First-principles data

| crystal | symmetry | system | method | remark | result |
|---|---|---|---|---|---|
| ScPtIn2 | C2/m | neutral O interstitial, 32-atom cell | r2SCAN | - | DOS near E<sub>F</sub> (about ±0.4 eV) 0.426 states/eV per atom |
| YSc<sub>2</sub>RhAl<sub>3</sub>Si<sub>2</sub> | Amm2 | - | SCAN+rVV10 | - | DOS near E<sub>F</sub> (about ±0.4 eV) 0.321 states/eV per atom |
| Hf<sub>2</sub>ZrNbN<sub>4</sub> | Pmm2 | - | MS1 | - | DOS near E<sub>F</sub> (about ±0.4 eV) 0.317 states/eV per atom |
| Ti<sub>2</sub>Rh | I4/mmm | Au<sub>Rh</sub>, substituted fraction x = 1/9 | HSE06 | - | DOS near E<sub>F</sub> (about ±0.4 eV) 0.393 states/eV per atom |
| Zr<sub>3</sub>Ta<sub>5</sub>C<sub>8</sub> | Cm | - | HSE03 | - | DOS near E<sub>F</sub> (about ±0.4 eV) 0.235 states/eV per atom |
| Ba<sub>6</sub>PtNi | P-31c | - | r2SCAN | - | DOS near E<sub>F</sub> (about ±0.4 eV) 0.833 states/eV per atom |
| Heusler TiCo2Al | Fm-3m | Sr substituting for Ti, 1 in 8 | r2SCAN | - | DOS near E<sub>F</sub> (about ±0.4 eV) 0.409 states/eV per atom; spin polarization ratio near the Fermi energy 65.42 %; net spin magnetization integrated over the cell 6.004 μ_B; highest spin magnetic moment among all atomic sites 0.734 μ_B |
| Ti<sub>8</sub>C<sub>5</sub> | R-3m | Pt<sub>Ti</sub> (3-fold site), substituted fraction x = 1/16 | PBEsol | - | DOS near E<sub>F</sub> (about ±0.4 eV) 0.528 states/eV per atom |
| CrPd<sub>3</sub>Au<sub>2</sub> | C2/m | - | r2SCAN | not the ground state | DOS near E<sub>F</sub> (about ±0.4 eV) 0.688 states/eV per atom; spin polarization ratio near the Fermi energy 50.08 %; highest spin magnetic moment among all atomic sites 3.420 μ_B |
| La6IrP2Se3 | P-1 | - | r2SCAN | - | DOS near E<sub>F</sub> (about ±0.4 eV) 0.536 states/eV per atom |
| Hf<sub>5</sub>NiSb<sub>3</sub> | P6<sub>3</sub>/mcm | neutral Va<sub>Ni</sub>, periodic cell with 36 atoms | r2SCAN | - | DOS near E<sub>F</sub> (about ±0.4 eV) 0.601 states/eV per atom |
| Y<sub>8</sub>CuSe<sub>7</sub> | I4/mmm | P<sub>Se</sub> (site 2 of 2), substituted fraction x = 1/14 | PBEsol | - | DOS near E<sub>F</sub> (about ±0.4 eV) 0.465 states/eV per atom |
| A15 Ta<sub>3</sub>Sn | - | - | optPBE-vdW | - | DOS near E<sub>F</sub> (about ±0.4 eV) 1.003 states/eV per atom |
| LuAuAl | P31m | - | vdW-DF2 | - | DOS near E<sub>F</sub> (about ±0.4 eV) 0.504 states/eV per atom |
| Ti<sub>6</sub>FeIn<sub>2</sub> | P-62m | neutral Ti<sub>i</sub>, periodic cell with 27 atoms | LDA | - | DOS near E<sub>F</sub> (about ±0.4 eV) 1.206 states/eV per atom |
| Hf2Ge | I4/mcm | Be substituting for Ge, 25% Be | r2SCAN | - | DOS near E<sub>F</sub> (about ±0.4 eV) 0.696 states/eV per atom |